Simulation summary

Q: What does vdW-DF2 give for C₁₆H₂Br₂F₁₀N₄ (P1̄) (P = 6 GPa)?
A: The m_e* is 3.95 m_e.

Task: estimate the r2SCAN result for LaPd₂Al₂ (P4/nmm).
Answer: E_f -0.90 eV per atom

Q: What does PBEsol+DMFT give for Hf2CrMn3 (R-3m) (-1.2% biaxial strain in the (10-10) plane)?
A: The largest lasting magnetic moment of any d shell in the paramagnetic regime is 0.689 μ_B, the max. instantaneous d moment is 2.126 μ_B and the effective mass enhancement is 1.621.

Task: estimate the HSE06+D3 result for W₃S₂Se₂Te₂ (P3m1) (P = 1.5 GPa).
Answer: theoretical band gap E_g 1.01 eV